Formula  Space group  Theory  Result  lab value
PrH3  C2/m, #12  PBEsol  formation energy from the elements -0.59 eV/atom  -
BeFe6Si  P-6m2, #187  r2SCAN  volume 11.1 Å^3/atom  -
GaCO3F  P21, #4  r²SCAN+rVV10  calculated density 4.34 g/cm3; decomposition energy ΔEd (compound minus competing phases) 25 meV/atom; cohesive energy (E_coh) 5.28 eV/atom  -
CdPbCs2Se4  C2, #5  derived from DFT (r²SCAN)  r2SCAN mean-field band gap underlying one-shot GW 1.49 eV  -
Ge2Sb2Te2Se3  P-3m1, #164  vdW-DF3-opt2  formation energy from the elements -0.20 eV/atom  -
Na4MnO4  Fmm2  r²SCAN+U  calculated density 3.01 g/cm3; decomposition energy ΔEd (compound minus competing phases) 173 meV/atom  -
zincblende BP  -  r²SCAN+rVV10  net magnetization 0.00 μB/atom  -
Co3ZnGa3  Pnma  r2SCAN  largest atom-resolved magnetic moment 1.20 μB; net magnetization 0.00 T; abs(P(EF)) 0.00 %  -
Sn2ClF3  P213, #198  r2SCAN  net magnetization 0.00 μB/atom  -
Zr3MoN6  P42/nnm  r2SCAN  calculated density 5.48 g/cm3; decomposition energy ΔEd (compound minus competing phases) 238 meV/atom; cohesive energy (E_coh) 6.30 eV/atom; electronic DOS g(EF) 0.02 per eV per atom  -
CrO  P42/mmc, #131  r²SCAN+U  formation energy from the elements -1.90 eV/atom  -
CuNb5B3  Pmmn, #59  r2SCAN  formation energy from the elements -0.55 eV/atom  -
GaTlSe2  C2/m, #12  r²SCAN+rVV10  calculated density 6.47 g/cm3; cohesive energy (E_coh) 3.32 eV/atom  GaTlSe2 (C2/c): density 6.4 g/cm³
Y2MgZrO6  R3  r2SCAN  net magnetization 0.00 μB/atom  -
NaTi2Ge2NOF18  P1  HSE06  calculated band gap Eg 4.95 eV  -
Mo2SiO6  P21  r2SCAN  formation energy from the elements -2.37 eV/atom  -